Computed values

compound & symmetry & case & method & remark & surface energy σ [J/m²] & measured \\
\hline
Ag$_{16}$Mg$_{8}$Ge$_{7}$SiO$_{32}$(1 0 1) surface & I$\bar{4}$, no. 82 & - & r2SCAN & - & 0.86 & - \\
K$_{2}$TiO$_{3}$(0 0 1) surface & Cmcm, no. 63 & - & r²SCAN+rVV10 & - & 0.78 & - \\
CeCu4Ga (131) surface & Cmmm & - & r2SCAN & - & 1.32 & - \\
HgGa$_{4}$As$_{4}$Se(0001) surface & R3m, no. 160 & - & r²SCAN+rVV10 & - & 0.74 & - \\
Y$_{3}$Pt$_{2}$Ga$_{9}$(1 2 3) surface & Immm, no. 71 & - & r2SCAN & - & 1.17 & - \\
Sc2OsPt & Fm-3m & (111) surface & r2SCAN & - & 2.15 & - \\
BiSc$_{7}$In$_{8}$Se$_{16}$(1 0 0) surface & C2/m, no. 12 & - & r2SCAN & - & 0.34 & - \\
Sc$_{3}$GeSe$_{2}$(1 3 1) surface & C2/m, no. 12 & - & r²SCAN+rVV10 & - & 0.83 & - \\
Sc$_{4}$GaS$_{3}$(1 0 0) surface & I4/mmm, no. 139 & - & r2SCAN & - & 0.74 & - \\
Ag$_{2}$GaBS$_{4}$(1 2 1) surface & I$\bar{4}$, no. 82 & - & r²SCAN+rVV10 & - & 0.69 & - \\
CaLaFeWO$_{6}$(0 1 1) surface & P1, no. 1 & - & r²SCAN+U+rVV10 & may be polar & 1.30 & - \\
LiCu7Ga8O16 & C2/m & (010) surface & r2SCAN & - & 1.09 & - \\
Li$_{4}$Ag$_{4}$In(1 0 0) surface & I4/mmm, no. 139 & - & r2SCAN & - & 0.72 & - \\
HfVAs(1 0 1) surface & Pnma, no. 62 & - & r2SCAN & - & 1.99 & - \\
LaVGe$_{3}$(30$\bar{3}$1) surface & P6$_{3}$/mmc, no. 194 & - & r²SCAN+rVV10 & - & 1.49 & - \\
W3Re & Fm-3m & (111) surface & r2SCAN & - & 3.71 & - \\
Ti3Al2O & P4132 & (520) surface & r2SCAN & - & 2.13 & - \\
Sc3AgN (130) surface & Imma & - & r2SCAN & - & 1.64 & - \\
Cu$_{4}$HfTe$_{4}$(1 1 0) surface & P$\bar{4}$3m, no. 215 & - & r²SCAN+rVV10 & - & 0.58 & - \\
ordered AlSb$_{0.125}$As$_{0.875}$(3 3 1) surface & F$\bar{4}$3m, no. 216 & - & r2SCAN & may be polar & 1.03 & - \\
Sr$_{3}$Pd$_{2}$P$_{3}$(0 1 0) surface & Cmcm, no. 63 & - & r2SCAN & - & 0.71 & - \\
ZnBeTe$_{2}$(1 0 0) surface & P$\bar{4}$m2, no. 115 & - & r2SCAN & - & 0.36 & - \\
LaAl12 & I4/mmm & (321) surface & r2SCAN & - & 0.96 & - \\
Hf$_{3}$O(01$\bar{1}$2) surface & R$\bar{3}$c, no. 167 & - & r²SCAN+rVV10 & - & 2.48 & - \\
Ru$_{2}$TiGe(3 3 1) surface & Fm$\bar{3}$m, no. 225 & - & r²SCAN+rVV10 & - & 3.09 & - \\
NaGeTaO$_{5}$(0 0 1) surface & C2/c, no. 15 & - & r2SCAN & - & 1.22 & - \\
Ho$_{2}$RuIr$_{3}$(10$\bar{1}$2) surface & P6$_{3}$/mmc, no. 194 & - & r2SCAN & - & 2.06 & - \\
PbNi$_{4}$O$_{8}$(1 0 $\bar{1}$) surface & P$\bar{1}$, no. 2 & - & r2SCAN & may be polar & 0.75 & - \\
Ti(1 0 0) surface & Pm$\bar{3}$n, no. 223 & - & r2SCAN & - & 1.66 & Ti (phase not stated): mean surface energy = 1.69 J/m² (at melting point) \\
LaIn$_{3}$I$_{6}$(1 0 0) surface & P2$_{1}$/c, no. 14 & - & r²SCAN+rVV10 & perhaps lowered by a distortion & 0.17 & - \\
MgZnSn2As4 & I-4 & (100) surface & r²SCAN+rVV10 & - & 0.95 & - \\
Ca$_{2}$GdO$_{3}$(1 0 3) surface & Immm, no. 71 & - & r²SCAN+rVV10 & - & 0.82 & - \\